First-principles data

Crystal & Symmetry & Method & Result \\
\hline
AsBa6Rh2 & P-31m & DFT (r2SCAN) & magnetic moment 0.12 μB per atom \\
LiSi2N3 & Cmc21 & BEEF-vdW & calculated direct gap Eg^dir 5.71 eV \\
MgNiPdSn2 & P3m1 & DFT (r2SCAN) & formation energy per atom -0.37 eV per atom \\
Cu2LiSi & Fm-3m & DFT (r2SCAN) & 300 K resistivity of 8-nm-wide square nanowires calculated with the r²SCAN functional 16.0 μΩ-cm \\